Computed values

- BiSr₄SbBr₂ (#10): HSE06 calculated VBM–CBM gap 1.34 eV